Q: What does TASK give for near-interface N_O in an a-SiO₂/a-InGaZnO₄ stack (at a depth of 1.1 Å in amorphous InGaZnO₄ from interface 2) (remark: one site in one model; the glass itself may hold the carrier; the defect moves or rebonds away from this site; an unsure charge correction; the same calculation in HSE06 missed its lab check)?
A: The transition level above valence band of amorphous InGaZnO4 (+4/-1) is 0.64 eV.

Q: What does r²SCAN on r²SCAN+rVV10 geometries give for a C atom (in C4F4; bonded to 2 F and C, and to Al of the surface) of reacted hexafluorobutadiene (split into 2 × F (on Al) and C4F4 (on Al)) on bare Al(111) (coverage 0.91 per nm²) (remark: other products may be lower)?
A: The Bader charge of C (ground state) is 0.55 e, the Bader charge of C (with the core hole, counting its charge) is -0.07 e and the adsorbate's gain of Bader electrons with the core hole (which overstates the charge transfer) is 0.55.

Task: estimate the ωB97M-V//r²SCAN+rVV10 result for the reaction Si(tfac)3* + Htfac(g) → Si(tfac)4* + H* (on O) (tfac = trifluoroacetylacetonate) at a top Si atom (originally bonded to 4 O) on a-SiO₂ carrying 1.4 free OH nm⁻² (cell area 1.45 nm²) (remark: not checked against measurements; a state may be metastable; another Si also takes a fifth neighbour, which the equation doesn't show; crowded by its periodic images; one patch of a glass that a learned potential made; the site is in a strained three-membered ring; the surface is metastable, as it has a lower form).
Answer: reaction energy of the ligand's uptake -0.72 eV

Q: What does HSE06 give for C on O's site next to Y on Hf's site in monoclinic HfO2 (space group P21/c) (charge +2, spin 1/2, on the O site with 3 Hf at a mean 2.08 Å, about C1 symmetry, nucleus: Hf with 6 O at 2.06 to 2.22 Å and 1 C at 2.30 Å, 2.3 Å from the atom with the most spin) (remark: the isotropic part lacks core polarization)?
A: The principal ¹⁷⁷Hf hyperfine value (smallest in size) is 25.2 MHz, the principal ¹⁷⁷Hf hyperfine value (middle in size) is 30.6 MHz and the principal ¹⁷⁷Hf hyperfine value (largest in size) is 62.9 MHz.

Task: estimate the r²SCAN+rVV10 result for a monolayer of In₂SSe₂ adopting the α-In₂Se₃ structure, layer sequence Se–In–S–In–Se from top to bottom (coherent switching, fixed cell) (remark: not checked against measurements).
Answer: switching barrier 57.05 meV per 5-atom cell

Task: estimate the r²SCAN-D4/SMD//B3LYP-D4 result for the aqueous cleavage of the Si-Sb bond of SiF3-SbH2 (a cluster model of antimony-doped silicon) by water (associative reaction in pure water with 3 more waters included explicitly) (remark: this method missed its lab check).
Answer: Gibbs energy barrier at 25 °C (largest rise from the reactants or any minimum reached first) 55.1 kJ/mol and log10 of the Eyring rate per bond in s⁻¹ (25 °C, in pure water) 3.1

Task: estimate the LAK on r²SCAN geometries result for an O atom (bonded to 1 Ga and 3 Zn at 1.86 to 2.22 Å) in a-GaZnO (Ga:Zn = 1:1) (quenched structure 3, no defects) (remark: such values missed their lab check; a learned potential made the glass).
Answer: quadrupole coupling C_Q of ¹⁷O 3.36 MHz

Q: What does optB88-vdW//rev-vdW-DF2 give for the surface step Ir(cyclo[C(CH₂)CHCHCHCH])* → Ir* + cyclo[C(CH₂)CHCHCHCH]* on O-precovered Ir(211) (3.7 O nm⁻²) (A = 1.09 nm²) (remark: this method puts whole depositions too far uphill)?
A: The reaction energy (each species adsorbed separately) is 0.50 eV.